First-principles data

In-doped ZnSe (F-43m, 6.25% of Zn sites substituted, 1.4×10²¹ cm⁻³) (periodic array of neutral dopants, at the undoped r2SCAN lattice, no spin-orbit coupling) was studied in DFT (r2SCAN) (remark: not checked against measurements; its carriers are neither clearly free nor bound), where its mean energy of the minority-spin In s level in the conduction band (above the valence band edge) equals 2.62 eV, its bottom of the minority-spin In s level in the conduction band (above the valence band edge) equals 2.44 eV, its top of the minority-spin In s level in the conduction band (above the valence band edge) equals 2.71 eV, its filling of the minority-spin In s level in the conduction band equals 1 % and its share on In of the minority-spin In s level in the conduction band equals 40 %.